r2SCAN meta-GGA gives Au4 Ba3 Li2 (space group I4/mmm) a computed bandgap energy of 0.00 eV. HSE06 hybrid DFT gives Bi1 La1 Nb2 O8 (space group C2) a computed bandgap energy of 4.18 eV. HSE06 hybrid DFT gives Cs1 Ga1 O2 (space group I$\bar{4}$2d) a computed bandgap energy of 5.05 eV. HSE06 hybrid DFT gives manganese(II) sulfide (MnS) (space group P6$_3$/mmc) a computed bandgap energy of 2.29 eV.